α-cristobalite SiO2(101) with 4.9 single silanols per nm², surface O atom (bonded to Si, and to Al of the adsorbate; accepting an H bond from O; 0.2 Å below the adsorbate-free surface's top heavy atom) beside the adsorbed product of the step O-AlMe2* + O3 → O-AlMe(CH2-OOOH)* (earlier: AlMe3 monomer binds at O-H and loses Me as CH4), coverage 0.61 per nm² by PBEsol ΔSCF on r2SCAN+rVV10 geometries (remark: its lab check passed, but had no case like this; the product may have lower forms) → O 1s core-electron binding energy (CEBE) from the adsorbate-free substrate's vacuum level on a scale anchored to one measured line 537.05 eV, O 1s core-level shift with respect to the substrate line -0.89 eV
Si0.5Ge0.5(100)-(2×1), with one H on each dimer atom, O atom (in C2H5O; bonded to C, and to Si of the surface) of reacted MeCHO (turned into C2H5O (with H from the slab, on Si)), coverage 0.82 per nm² by PBEsol ΔSCF on r2SCAN+rVV10 geometries (remark: one random arrangement of the alloy; other products may be lower) → O 1s core-electron binding energy (CEBE) from the adsorbate-free substrate's vacuum level on a scale anchored to one measured line 536.28 eV
Mo(110), with half a layer of O in threefold hollows (2×1), surface O atom (bonded to 3 Mo, and to Al of the adsorbate; 0.2 Å above the adsorbate-free surface's top heavy atom; one of 2 alike) beside reacted AlMe2Cl (split into CH3AlCl (on Mo and O) and CH3 (on Mo)), coverage 0.89 per nm² by RPBE ΔSCF on r2SCAN+rVV10 geometries (remark: its lab check passed, but had no case like this; other products may be lower) → Fermi-referenced O 1s XPS binding energy calibrated to a single measured peak 530.95 eV
pristine surface of amorphous InGaZnO4, O atom (bonded to H and C; donating an H bond to O) of intact adsorbed acetic acid, adsorbate coverage of 0.86 per nm² by r2SCAN ΔSCF on r2SCAN+rVV10 geometries (remark: its lab check passed, but had no case like this; one small patch, and a learned potential made the glass; at best metastable, as a reacted form is lower) → O 1s core-electron binding energy (CEBE) from the adsorbate-free substrate's vacuum level on a scale anchored to one measured line 538.63 eV, O 1s core-level shift with respect to the substrate line 2.60 eV, O 1s BE shift from the substrate line (initial-state part only) 1.09 eV, final-state component of the O 1s CLS (referenced to the substrate line) 1.51 eV
a-Al2O3 (7.2 OH/nm²), surface O atom (bonded to Al, and to N of the adsorbate; 0.6 Å below the adsorbate-free surface's top heavy atom) beside reacted NH (turned into NH2 (with H from the slab, on O)), adsorbate coverage of 0.90 per nm² by r2SCAN ΔSCF on r2SCAN+rVV10 geometries (remark: one small patch, and a learned potential made the glass; the surface is metastable, as it has a lower form; other products may be lower) → O 1s core-electron binding energy (CEBE) from the adsorbate-free substrate's vacuum level on a scale anchored to one measured line 536.88 eV, O 1s core-level shift with respect to the substrate line 0.85 eV, O 1s BE shift from the substrate line (initial-state part only) 0.24 eV, final-state component of the O 1s CLS (referenced to the substrate line) 0.61 eV
bare monoclinic HfO2(-111), surface O atom (bonded to 2 Hf; level with the surface's top heavy atom; one of 3 alike) by HSE06 ΔSCF on r2SCAN+rVV10 geometries (remark: its lab check passed, but had no case like this) → O 1s core-electron binding energy (CEBE) relative to vacuum after calibration to a single measured line 534.31 eV, O 1s core-level shift with respect to the substrate line -1.18 eV
β-Si3N4(0001) (6.0 OH/nm², 6.0 NH/nm²), surface O atom (bonded to H and Si; accepting an H bond from N, donating an H bond to N; level with the surface's top heavy atom; one of 9 alike) by r2SCAN ΔSCF on r2SCAN+rVV10 geometries (remark: its lab check passed, but had no case like this; the surface is metastable, as it has a lower form) → O 1s core-electron binding energy (CEBE) relative to vacuum after calibration to a single measured line 537.84 eV
hydroxylated monoclinic ZrO2(-111), with 4.5 bridging OH per nm², surface O atom (bonded to Zr, and to Mo of the adsorbate; 0.8 Å above the adsorbate-free surface's top heavy atom) beside the adsorbed product of the step O-H* + MoO2Cl2 → O-MoO2Cl* + HCl, coverage 0.75 per nm² by r2SCAN ΔSCF on r2SCAN+rVV10 geometries (remark: its lab check passed, but had no case like this; the product may have lower forms) → O 1s core-electron binding energy (CEBE) from the adsorbate-free substrate's vacuum level on a scale anchored to one measured line 535.47 eV, O 1s core-level shift with respect to the substrate line 0.81 eV, O 1s BE shift from the substrate line (initial-state part only) 0.98 eV, final-state component of the O 1s CLS (referenced to the substrate line) -0.17 eV
hydroxylated wurtzite ZnO(0001) (5.6 bridging OH/nm²), surface O atom (bonded to H and Zn; accepting an H bond from O; 0.2 Å above the adsorbate-free surface's top heavy atom) beside the adsorbed product of the step O-H* + ZrCl4 → O-ZrCl3* + HCl, adsorbate coverage of 0.92 per nm² by HSE06 ΔSCF on r2SCAN+rVV10 geometries (remark: its lab check passed, but had no case like this; the slab has an unscreened polarization field; the slab's own field lowers the top's lines by roughly 0.2 eV against the substrate's; the product may have lower forms) → O 1s core-electron binding energy (CEBE) from the adsorbate-free substrate's vacuum level on a scale anchored to one measured line 534.04 eV, O 1s core-level shift with respect to the substrate line 0.92 eV
TaN(100) (cubic, clean, distorted), O atom (in OH; bonded to H, and to Ta of the surface) of reacted acetic acid (split into C2H3O (on Ta) and OH (on Ta)), adsorbate coverage of 0.65 per nm² by RPBE ΔSCF on r2SCAN+rVV10 geometries (remark: its lab check passed, but had no case like this; the thin slab distorts; the surface is metastable, as it has a lower form; the slab is probably too thin, so it may be 0.4 eV off; other products may be lower) → Fermi-referenced O 1s XPS binding energy calibrated to a single measured peak 531.32 eV
clean Rh(111), O atom (bonded to H and C) of intact adsorbed acetic acid, adsorbate coverage of 1.01 per nm² by r2SCAN ΔSCF on r2SCAN+rVV10 geometries → Fermi-referenced O 1s XPS binding energy calibrated to a single measured peak 533.15 eV
(111)-oriented CoSi2 with a bare surface ending in the atomic planes Si, Co, Si, O atom (bonded to H and Si, and to Si of the surface) of intact adsorbed SiMe3(OH), adsorbate coverage of 0.91 per nm² by RPBE ΔSCF on r2SCAN+rVV10 geometries (remark: its lab check passed, but had no case like this) → Fermi-referenced O 1s XPS binding energy calibrated to a single measured peak 533.20 eV